{"compound": "regular Si atom (as a self-trapping site) near the interface of amorphous SiO2 on amorphous InGaZnO4", "system": "0.1 Å into the amorphous InGaZnO4 from interface 2, at a site bonded to 4 O, Fermi level at the VBM of amorphous InGaZnO4", "method": "HISS", "remark": "one site in one model; not checked against measurements", "energy to form charge state 0 from the neutral as-built site [eV]": 0.00}